| Compound | Space group | Case | Method | DOS near E_F (about ±0.4 eV) [states/eV per atom] |
|---|---|---|---|---|
| In₄BiTe₃ | No. 139 | neutral Te_Bi center, supercell of 32 atoms | HISS | 0.329 |